Computed values

| crystal | case | functional | remark | result |
|---|---|---|---|---|
| CH3CHI adsorbed on Ir(111) precovered with 1.9 (Cp) per nm² | 1.61 nm² cell | rev-vdW-DF2 | the layer has a lower arrangement that the search missed | net charge of the adsorbed species by Bader analysis -0.08 e; change in surface work function after adsorption -0.07 eV; highest adsorbate normal-mode frequency (harmonic approximation) 3001 cm^-1 |
| MoO2Cl2 adsorbed on Si(100)-(2×1), with one Br on each dimer atom | coverage 0.85 per nm², intact | r²SCAN+rVV10 | at best metastable, as a reacted form is lower in r2SCAN+rVV10 | net charge of the adsorbed species by Bader partitioning -0.02 e; VL shift upon adsorption 0.32 eV |
| SF4 adsorbed on bare monoclinic ZrO2(-111) | coverage 0.75 per nm², intact | r²SCAN+rVV10 | at best metastable, as a reacted form is lower in r2SCAN+rVV10 | net charge of the adsorbed species by Bader partitioning -0.14 e; VL shift upon adsorption 0.00 eV |
| adsorbed CCOH on the Al/Cu-terminated (001) facet of the η2 phase of CuAl (lattice parameters a > c > b) | - | rev-vdW-DF2 | - | net charge of the adsorbed species by Bader analysis -2.04 e; ΔΦ (after minus before adsorption) at one adsorbate per 1.23 nm² 0.16 eV; highest adsorbate normal-mode frequency (harmonic approximation) 3353 cm^-1 |
| adsorbed CH2 on the silicon-terminated (110) surface of Mo3Si already bearing 7.4 CH3 per square nanometer | 1.35 nm² cell | rev-vdW-DF2 | the layer rearranges into a lower form than its reference | net charge of the adsorbed species by Bader analysis -1.02 e; change in surface work function after adsorption -0.10 eV; highest adsorbate normal-mode frequency (harmonic approximation) 2976 cm^-1 |
| HCHO adsorbed on Ru(0001) precovered with 0.6 cymene per nm² | 1.59 nm² cell, cymene: p-cymene | rev-vdW-DF2 | - | net charge of the adsorbed species by Bader analysis -0.65 e; change in surface work function after adsorption -0.03 eV; highest adsorbate normal-mode frequency (harmonic approximation) 2953 cm^-1 |
| SiH3Cl adsorbed on Si-terminated TaSi2(10-12) precovered with 15.7 F per nm² | 1.53 nm² cell | rev-vdW-DF2 | the surface itself rearranges; the layer rearranges into a lower form than its reference; an adsorbed state may be short-lived; it may split as it lands; the layer has a lower arrangement that the search missed; the search may have missed a lower arrangement of the layer; may include a further rebuilding of the surface | net charge of the adsorbed species by Bader analysis 0.04 e; change in surface work function after adsorption -0.25 eV; highest adsorbate normal-mode frequency (harmonic approximation) 2209 cm^-1 |
| CH4 adsorbate on a clean ZrN(100) substrate | coverage 0.73 per nm², intact | r²SCAN+rVV10 | the program warned about an electronic state | net charge of the adsorbed species by Bader partitioning -0.04 e; Φ(with adsorbate) − Φ(without adsorbate) -0.11 eV |
| EtSH adsorbed on AlN(10-10), with one F on each top Al and one H on each top N | coverage 1.08 per nm², intact | r²SCAN+rVV10 | - | net charge of the adsorbed species by Bader partitioning 0.06 e; VL shift upon adsorption -0.62 eV |
| Al(CH3)3 adsorbed on the Al-terminated Al3Ta(110) surface precovered with 17.2 Al atoms/nm² | 1.4 nm² cell | rev-vdW-DF2 | - | net charge of the adsorbed species by Bader analysis -0.15 e; change in surface work function after adsorption 0.16 eV; highest adsorbate normal-mode frequency (harmonic approximation) 2997 cm^-1 |
| GeH4/rutile SnO2(110), hydroxylated (terminal OH: 4.7 nm⁻², bridging OH: 4.7 nm⁻²) | coverage 0.78 per nm², intact | r²SCAN+rVV10 | - | net charge of the adsorbed species by Bader partitioning 0.01 e; VL shift upon adsorption 0.04 eV |
| F(ads) on tetragonal WSi2(112) with Si termination and 4.8 O(ads) per nm² already present | 1.24 nm² cell | rev-vdW-DF2 | the surface itself rearranges | net charge of the adsorbed species by Bader analysis -0.86 e; change in surface work function after adsorption 0.10 eV; highest adsorbate normal-mode frequency (harmonic approximation) 646 cm^-1 |
| Ru(EtCp)2 adsorbed on hydroxylated monoclinic HfO2(001), with 7.6 bridging OH per nm² | coverage 0.95 per nm², intact | r²SCAN+rVV10 | - | net charge of the adsorbed species by Bader partitioning 0.03 e; VL shift upon adsorption -0.50 eV |
| Co(Me-amd)2 adsorbed on Co/Si-terminated CoSi(100) precovered with 6.4 Cl per nm² | 1.56 nm² cell, Me-amd: N,N'-dimethylacetamidinate | rev-vdW-DF2 | - | net charge of the adsorbed species by Bader analysis -0.59 e |
| N2 adsorbed on hydroxylated bixbyite In2O3(111) with 3.4 × 10¹⁴ bridging OH per cm² | coverage 0.56 per nm², intact | r²SCAN+rVV10 | - | net charge of the adsorbed species by Bader partitioning -0.01 e; VL shift upon adsorption -0.02 eV |
| ZrCp(NMe2)3 adsorbed on Ge(100)-(2×1), with one OH and one H on each dimer, and every OH on the same side of the row | coverage 0.78 per nm², intact | r²SCAN+rVV10 | at best metastable, as a reacted form is lower in r2SCAN+rVV10 | net charge of the adsorbed species by Bader partitioning 0.21 e; VL shift upon adsorption -0.50 eV |
| MoO2Cl2 on Mo(321) with 12.6 preadsorbed NH per nm² | 1.11 nm² cell | rev-vdW-DF2 | a bond is so stretched that an adsorbate may be little more than its pieces; it may split as it lands | net charge of the adsorbed species by Bader analysis -1.29 e; change in surface work function after adsorption 1.14 eV; highest adsorbate normal-mode frequency (harmonic approximation) 903 cm^-1 |
| Ta(NtBu)(NEt2)3 adsorbed on bare rutile TiO2(110) | coverage 0.65 per nm², intact | r²SCAN+rVV10 | at best metastable, as a reacted form is lower in r2SCAN+rVV10 | net charge of the adsorbed species by Bader partitioning 0.16 e; VL shift upon adsorption -0.76 eV |
| SiCH2CHCH2 adsorbed on Ni/Si-terminated NiSi(010) (axes b < a < c) | - | rev-vdW-DF2 | - | net charge of the adsorbed species by Bader analysis -1.00 e; ΔΦ (after minus before adsorption) at one adsorbate per 1.16 nm² -0.42 eV; highest adsorbate normal-mode frequency (harmonic approximation) 2973 cm^-1 |
| HCOOH adsorbed on bare hexagonal La2O3(0001) | coverage 0.83 per nm², intact | r²SCAN+rVV10 | at best metastable, as a reacted form is lower in r2SCAN+rVV10; a bond of the surface opens | net charge of the adsorbed species by Bader partitioning -0.24 e; VL shift upon adsorption -0.07 eV |
| acetylacetone (enol) adsorbed on bare α-Al2O3(1-102) | coverage 0.82 per nm², intact | r²SCAN+rVV10 | at best metastable, as a reacted form is lower in r2SCAN+rVV10 | net charge of the adsorbed species by Bader partitioning -0.06 e; VL shift upon adsorption -1.27 eV |
| atomic I adsorbed on Al-terminated θ-CuAl2(001) precovered with 3.4 CH3CH(CH2)CH3 per nm² | 1.46 nm² cell | rev-vdW-DF2 | the surface itself rearranges | net charge of the adsorbed species by Bader analysis -0.66 e; change in surface work function after adsorption 0.22 eV; highest adsorbate normal-mode frequency (harmonic approximation) 105 cm^-1 |
| cyclo[CCH2CHCHCCHCHCH] adsorbed on Rh(100) | - | rev-vdW-DF2 | - | net charge of the adsorbed species by Bader analysis -0.47 e; ΔΦ (after minus before adsorption) at one adsorbate per 1.16 nm² -0.98 eV; highest adsorbate normal-mode frequency (harmonic approximation) 3041 cm^-1 |
| NiCp(NO) adsorbed on Si-terminated NiSi2(111) precovered with 7.8 H per nm² | 1.15 nm² cell | rev-vdW-DF2 | the layer rearranges into a higher form than its reference, and a lower one may exist | net charge of the adsorbed species by Bader analysis -1.76 e; change in surface work function after adsorption -0.40 eV; highest adsorbate normal-mode frequency (harmonic approximation) 3157 cm^-1 |
| RuCp2 adsorbed on bare zinc-blende ZnS(110) | coverage 0.82 per nm², intact | r²SCAN+rVV10 | - | net charge of the adsorbed species by Bader partitioning 0.05 e; VL shift upon adsorption -0.73 eV |
| OH adsorbed on Si-terminated MnP-type RhSi(011) (axes b < a < c) precovered with 12.6 Si per nm² | 1.58 nm² cell | rev-vdW-DF2 | the surface itself rearranges; the layer rearranges into a higher form than its reference, and a lower one may exist; the search may have missed a lower arrangement of the layer | net charge of the adsorbed species by Bader analysis -0.84 e; change in surface work function after adsorption 0.01 eV; highest adsorbate normal-mode frequency (harmonic approximation) 3538 cm^-1 |
| O2 on the (0001) face of α-quartz SiO2 with 9.7 F per nm² | coverage 0.70 per nm², intact | r²SCAN+rVV10 | - | net charge of the adsorbed species by Bader partitioning 0.00 e; VL shift upon adsorption -0.03 eV; magnitude of the net Hirshfeld spin moment on the adsorbate 1.99 μ_B |
| cyclo[CCHCHCHCH] adsorbed on Ru/Si-terminated CsCl-type RuSi(110) precovered with 14.4 Si per nm² | 0.97 nm² cell | rev-vdW-DF2 | - | net charge of the adsorbed species by Bader analysis -1.29 e; change in surface work function after adsorption -0.09 eV; highest adsorbate normal-mode frequency (harmonic approximation) 3143 cm^-1 |
| Hf(cyclo[C(CH2)CHCHCHCH])(CH3O)(MeCp)(CH3) adsorbed on Si-terminated HfSi(210) (axes b < c < a) | - | rev-vdW-DF2 | an adsorbate's ring lies on the surface, and has nearly left its metal | net charge of the adsorbed species by Bader analysis -0.87 e; ΔΦ (after minus before adsorption) at one adsorbate per 2.14 nm² -0.53 eV; highest adsorbate normal-mode frequency (harmonic approximation) 3149 cm^-1 |
| SiH2Cl2 adsorbed on the Si-terminated NbSi2(10-12) surface pre-covered by 16.9 Nb nm⁻² | 1.53 nm² cell | rev-vdW-DF2 | the surface itself rearranges; an adsorbed state may be short-lived; it may split as it lands; the layer has a lower arrangement that the search missed; the layer is metastable | net charge of the adsorbed species by Bader analysis -1.24 e; change in surface work function after adsorption 0.25 eV; highest adsorbate normal-mode frequency (harmonic approximation) 1464 cm^-1 |
| Zr(NEtMe)4 adsorbed on bare In0.5Ga0.5As(110) | coverage 0.51 per nm², intact | r²SCAN+rVV10 | the alloy is an ordered stand-in | net charge of the adsorbed species by Bader partitioning 0.12 e; VL shift upon adsorption -1.06 eV |
| CH3 adsorbed on Al-terminated γ-TiAl(110) precovered with 7.3 I per nm² | 1.37 nm² cell | rev-vdW-DF2 | the surface itself rearranges; the layer rearranges into a lower form than its reference; the layer has a lower arrangement that the search missed; the search may have missed a lower arrangement of the layer; may include a further rebuilding of the surface | net charge of the adsorbed species by Bader analysis -0.98 e; change in surface work function after adsorption 0.00 eV; highest adsorbate normal-mode frequency (harmonic approximation) 2892 cm^-1 |